First-principles data

cubic BaTiO3 was studied in GW (G0W0 from LDA), where its calculated minimum direct band gap equals 3.188 eV. Experiment gives it a band gap of 3.41 eV (thermal gap from high-temperature equilibrium conductivity (above 600 C), conductivity minimum vs PO2). wurtzite SiGe in P63mc was studied in WC, where its calculated minimum direct band gap equals 0.305 eV.